Crystal  System  Method  Remark  Doping reaction energy (reactant: rock-salt SrO, by-product: monoclinic HfO2) [eV per Sr]
free-standing (101) slab of tetragonal (P42/nmc) Hf0.5Zr0.5O2 with 6 cation layers  indexed on a 3.6 × 3.6 × 5.2 Å cell, Hf and Zr in alternate planes, bare, doped with 1 Sr for Hf and 1 O vacancy per 45 Å² cell, dopants in the outermost cation layer  one-shot HSE06 on r2SCAN+rVV10 orbitals and geometries  not checked against measurements; the doped film is only metastable  -2.134